1. AlCa2In3O8 (space group Pm): DFT-PBEsol (remark: doubtful: the cell and its end members may not have kept one structure) mixing energy relative to CaAl2O4 and CaIn2O4 in the P21/m structure 34.28 meV atom⁻¹